zinc-blende ZnS(110), with one H2S for each top Zn, a third of them split into SH and H, surface S atom (bonded to 2 H and Zn; donating 2 H bonds to S; 0.1 Å below the surface's top heavy atom; one of 4 alike) by HSE06 ΔSCF on r2SCAN+rVV10 geometries (remark: its lab check passed, but had no case like this; the surface is metastable, as it has a lower form) → S 2p3/2 ionization potential (IP, relative to vacuum, aligned to one experimental line) 168.55 eV, ΔE_B(S 2p3/2) relative to the substrate line 2.19 eV
adsorbate-free Rh(111), S atom (bonded to H and C, and to 2 Rh of the surface) of intact adsorbed EtSH, adsorbed at a surface density of 1.01 × 10¹⁴ per cm² by RPBE ΔSCF on r2SCAN+rVV10 geometries (remark: its lab check passed, but had no case like this; at best metastable, as a reacted form is lower) → S 2p3/2 XPS peak position on a Fermi-referenced binding-energy scale calibrated with one measured line 164.03 eV
Al2O3 (amorphous, bare surface), S atom (bonded to 2 H, and to Al of the surface; donating an H bond to O) of intact adsorbed H2S, adsorbed at a surface density of 0.90 × 10¹⁴ per cm² by PBEsol ΔSCF on r2SCAN+rVV10 geometries (remark: its lab check passed, but had no case like this; one small patch, and a learned potential made the glass; at best metastable, as a reacted form is lower) → S 2p3/2 binding energy (referenced to the vacuum level of the adsorbate-free surface, calibrated to one measured line) 170.45 eV
(111) surface of iridium with 25% of its fcc hollows occupied by oxygen in a 2×2 superstructure, S atom (bonded to H and C, and to Ir of the surface; donating an H bond to O) of intact adsorbed BuSH, adsorbed at a surface density of 0.98 × 10¹⁴ per cm² by r2SCAN ΔSCF on r2SCAN+rVV10 geometries (remark: its lab check passed, but had no case like this) → S 2p3/2 XPS peak position on a Fermi-referenced binding-energy scale calibrated with one measured line 163.34 eV
clean C54 TiSi2(001) surface, S atom (in SH; bonded to H, and to Si and Ti of the surface) of reacted H2S (split into SH (on Si and Ti) and H (on Si and Ti)), adsorbed at a surface density of 0.64 × 10¹⁴ per cm² by RPBE ΔSCF on r2SCAN+rVV10 geometries (remark: its lab check passed, but had no case like this; the thin slab distorts; the surface is metastable, as it has a lower form; other products may be lower) → S 2p3/2 XPS peak position on a Fermi-referenced binding-energy scale calibrated with one measured line 162.51 eV
adsorbate-free Cu(111), S atom (bonded to H and C, and to Cu of the surface) of intact adsorbed MeSH, adsorbed at a surface density of 1.14 × 10¹⁴ per cm² by PBEsol ΔSCF on r2SCAN+rVV10 geometries (remark: its lab check passed, but had no case like this) → S 2p3/2 XPS peak position on a Fermi-referenced binding-energy scale calibrated with one measured line 163.70 eV
pristine (010) facet of Pnma NiSi (smallest lattice constant b), S atom (in C2H5S; bonded to C, and to 2 Si of the surface) of reacted EtSH (split into C2H5S (on Si) and H (on Si)), adsorbed at a surface density of 0.89 × 10¹⁴ per cm² by RPBE ΔSCF on r2SCAN+rVV10 geometries (remark: its lab check passed, but had no case like this; the thin slab distorts; the surface is metastable, as it has a lower form; other products may be lower) → S 2p3/2 XPS peak position on a Fermi-referenced binding-energy scale calibrated with one measured line 162.77 eV
gaseous sulfur tetrafluoride (SF4), S atom (bonded to 4 F), isolated, in vacuum by r2SCAN ΔSCF on r2SCAN+rVV10 geometries → S 2p3/2 ionization potential (IP, relative to vacuum, aligned to one experimental line) 177.40 eV, S 2p3/2 core-level shift with respect to S bound to 2 H atoms in gaseous H2S 7.20 eV, S 2p3/2 initial-state shift vs. S bound to 2 H in H2S(g) 7.00 eV, S 2p3/2 final-state shift (screening part only) vs. S bonded to 2 H in H2S(g) 0.20 eV
(10-10)-oriented AlN whose outermost Al atoms each carry one NH2 and whose outermost N atoms each carry one H, S atom (in SH, which has no bond to the surface; bonded to H; accepting 5 H bonds from N) of reacted H2S (split into SH (with no bond to the surface) and H (on N)), adsorbed at a surface density of 1.08 × 10¹⁴ per cm² by r2SCAN ΔSCF on r2SCAN+rVV10 geometries (remark: its lab check passed, but had no case like this; other products may be lower) → S 2p3/2 binding energy (referenced to the vacuum level of the adsorbate-free surface, calibrated to one measured line) 164.78 eV
hydroxylated wz-ZnO(0001) (5.6 μ-OH nm⁻²), S atom (in C2H5S; bonded to C, and to Zn of the surface; accepting an H bond from O) of reacted EtSH (split into C2H5S (on Zn) and H (on O)), adsorbed at a surface density of 0.92 × 10¹⁴ per cm² by HSE06 ΔSCF on r2SCAN+rVV10 geometries (remark: its lab check passed, but had no case like this; the slab has an unscreened polarization field; the slab's own field lowers the top's lines by roughly 0.2 eV against the substrate's; other products may be lower) → S 2p3/2 binding energy (referenced to the vacuum level of the adsorbate-free surface, calibrated to one measured line) 165.01 eV
hydroxylated bixbyite In2O3(111), with 3.4 bridging OH per nm², S atom (in C2H5S; bonded to C, and to In of the surface; accepting 2 H bonds from O) of reacted EtSH (split into C2H5S (on In) and H (on O)), coverage 0.56 per nm² by r2SCAN ΔSCF on r2SCAN+rVV10 geometries (remark: its lab check passed, but had no case like this; other products may be lower) → S 2p3/2 binding energy (referenced to the vacuum level of the adsorbate-free surface, calibrated to one measured line) 165.88 eV
adsorbate-free Mo(110), S atom (bonded to H and C, and to 2 Mo of the surface) of intact adsorbed HexSH, adsorbed at a surface density of 0.89 × 10¹⁴ per cm² by r2SCAN ΔSCF on r2SCAN+rVV10 geometries (remark: its lab check passed, but had no case like this; at best metastable, as a reacted form is lower) → S 2p3/2 XPS peak position on a Fermi-referenced binding-energy scale calibrated with one measured line 164.06 eV
fluorinated (-111) face of monoclinic-phase HfO2 carrying 18.3 fluorine atoms per square nanometer, S atom (bonded to H and C, and to Hf of the surface) of intact adsorbed EtSH, adsorbed at a surface density of 0.76 × 10¹⁴ per cm² by HSE06 ΔSCF on r2SCAN+rVV10 geometries (remark: its lab check passed, but had no case like this; the surface is metastable, as it has a lower form; a bond of the surface opens) → S 2p3/2 binding energy (referenced to the vacuum level of the adsorbate-free surface, calibrated to one measured line) 169.88 eV
bare NiAl(110), S atom (bonded to H and C, and to Ni of the surface) of intact adsorbed MeSH, coverage 1.08 per nm² by RPBE ΔSCF on r2SCAN+rVV10 geometries (remark: its lab check passed, but had no case like this) → S 2p3/2 XPS peak position on a Fermi-referenced binding-energy scale calibrated with one measured line 163.76 eV
Si(100)-p(2×2) (clean, buckled dimers), S atom (bonded to 2 C) of intact adsorbed thiophene, adsorbed at a surface density of 0.85 × 10¹⁴ per cm² by PBEsol ΔSCF on r2SCAN+rVV10 geometries (remark: its lab check passed, but had no case like this) → S 2p3/2 binding energy (referenced to the vacuum level of the adsorbate-free surface, calibrated to one measured line) 167.48 eV
adsorbate-free Ru(0001), S atom (bonded to H and C, and to 2 Ru of the surface) of intact adsorbed MeSH, adsorbed at a surface density of 0.99 × 10¹⁴ per cm² by PBEsol ΔSCF on r2SCAN+rVV10 geometries (remark: its lab check passed, but had no case like this; at best metastable, as a reacted form is lower) → S 2p3/2 XPS peak position on a Fermi-referenced binding-energy scale calibrated with one measured line 164.12 eV